Si(100)-(2×1), with one H on each dimer atom, then modified (H replaced by Br: 1.7 per nm²), recoil ejection of SiBr from the surface, kick along the outward normal to the group SiBr as a whole, which has 3 Si-Si bonds to the surface and whose Si lies 2.08 Å below the highest atom, 1.18 nm² cell at 0 K; r2SCAN molecular dynamics (remark: not checked against measurements); outward kinetic energy of escaped silicon (estimated, 19.06 eV recoil) 0.04 eV; estimated outward kinetic energy of the ejected SiBr after a recoil of 20.13 eV 9.39 eV; estimated outward kinetic energy of the ejected SiBr after a recoil of 22.46 eV 12.65 eV